- Tutton salt Rb2Mn(SO4)2·6H2O: r²SCAN+U minimum H–O interatomic distance 0.98 Å, minimum S–O interatomic distance 1.48 Å, minimum Mn–O interatomic distance 2.14 Å, minimum Rb–O interatomic distance 2.87 Å
- BiNi2Se2 [P63/mmc]: r²SCAN+rVV10 minimum Ni–Se interatomic distance 2.39 Å, minimum Bi–Ni interatomic distance 2.66 Å